- LiHfNO (space group Pmmn): GW (G0W0 from HSE06) calculated minimum direct band gap 3.513 eV
- Cd₃Pt₂Au (space group P4/mmm): PBEsol average volume per atom 17.1 Å³/atom